Computed values

| formula | system | theory | remark | kinetic energy of the reflected Ar [eV] | share of its energy that the reflected Ar keeps [%] | exit angle of the reflected Ar (from the normal) [degrees] | scattering angle of the reflected Ar (from its incident direction) [degrees] |
|---|---|---|---|---|---|---|---|
| free sheet of graphene | one impact of a neutral 25 eV Ar atom, incident along the normal, aimed at a point 0.1 Å from the highest C atom, on a line that passes 0.10 Å from C at the top and 1.36 Å from C at the top, slab at 0 K | r2SCAN molecular dynamics | not checked against measurements; one trajectory, not a mean | 1.48 | 5.9 | 0 | 180 |